DFT results

| Crystal | Case | Method | Remark | Result |
|---|---|---|---|---|
| H-terminated Si(001)-(2×1) under −3.0% in-plane strain | reaction SiH4(g) + H* → SiH3* + H2(g) (exchange with a surface group; the molecule's Si atom gives one of its own H atoms to the leaving group, and takes the surface's) at a surface Si atom, cell cross-section 2.22 nm² parallel to the surface | transition-state theory on rev-vdW-DF2//r2SCAN+rVV10 | not checked against measurements | log10 r (r in s⁻¹ per free site), from the gas phase at 1 Torr and 400 °C -10.2; log10 r (r in s⁻¹ per free site), from the gas phase at 1 Torr and 600 °C -6.5; log10 r (r in s⁻¹ per free site), from the gas phase at 1 Torr and 800 °C -4.1; log10 r (r in s⁻¹ per free site), from the gas phase at 1 Torr and 1000 °C -2.4 |
| Si0.5Ge0.5(100)-(2×1), with one Cl on each dimer atom | etch step (*Ge)(*GeCl)(*Si)SiCl + HCl(g) → (*Ge)(*GeCl)SiCl2 + *SiH (HCl breaking the Si-Si back bond), 1.22 nm² cell | transition-state theory on rev-vdW-DF2//r2SCAN+rVV10 | r2SCAN+rVV10 missed its lab check on barriers; one random arrangement of the alloy | log10 r (r in s⁻¹ per free site) from the gas phase at 1 Torr, 25 °C -20.2; log10 r (r in s⁻¹ per free site) from the gas phase at 1 Torr, 250 °C -10.3; log10 r (r in s⁻¹ per free site) from the gas phase at 1 Torr, 600 °C -4.9; log10 of the rate coefficient in s⁻¹ for crossing the activation barrier from the adsorbed state, 25 °C -13.4 |
| α-cristobalite SiO2(101) with 4.9 single silanols per nm² | reaction O-HfCl3* + H2 → O-HfHCl2* + HCl (co-reactant's ligand exchange; following O-H* + HfCl4 → O-HfCl3* + HCl; the grafted Hf is bonded to one O and one OH of the surface), 1.63 nm² cell | transition-state theory on r2SCAN+rVV10 | this method missed its lab check on barriers; the products lie above the transition state | log10 r (r in s⁻¹ per free site), from the gas phase at 1 Torr and 100 °C -18.2; log10 r (r in s⁻¹ per free site), from the gas phase at 1 Torr and 200 °C -13.7; log10 r (r in s⁻¹ per free site), from the gas phase at 1 Torr and 300 °C -10.7; log10 r (r in s⁻¹ per free site), from the gas phase at 1 Torr and 400 °C -8.6 |
| Ge(111), with one H on each top Ge atom | etch step (*Ge)GeHCl2 + HF(g) → *GeH + GeHCl2F(g) (HF breaking the last Ge-Ge back bond), 1.25 nm² cell | transition-state theory on HSE06-D3(BJ)//r2SCAN+rVV10 with a ωB97M-V cluster correction | r2SCAN+rVV10 missed its lab check on barriers | log₁₀ of the barrier-crossing rate (s⁻¹ per free site) from the gas phase at 25 °C and 1 Torr -30.3; log₁₀ of the barrier-crossing rate (s⁻¹ per free site) from the gas phase at 250 °C and 1 Torr -16.1; log₁₀ of the barrier-crossing rate (s⁻¹ per free site) from the gas phase at 600 °C and 1 Torr -8.4; log₁₀[k(25 °C)/s⁻¹] for reaction from the adsorbed complex -24.7; log₁₀[k(250 °C)/s⁻¹] for reaction from the adsorbed complex -9.1 |